NaFeAlH6 (P42/mmc) | r²SCAN+rVV10 | net magnetic moment μ 0.00 μ_B/atom